Computed values

According to r2SCAN meta-GGA, Fe₅Ru in Cmmm has a mass per unit volume of 8.579 g/cm^3, an avg. NN distance r_NN of 2.503 Å, a length of lattice vector a of 4.132 Å, a lattice constant b of 8.593 Å, a unit cell dimension c of 4.146 Å and an average distance from the Ru site to its 8 nearest neighbors of 2.524 Å. At the PBEsol+SOC level, nickel metasilicate in R3c shows a magnetization M of 0.40 μB/atom.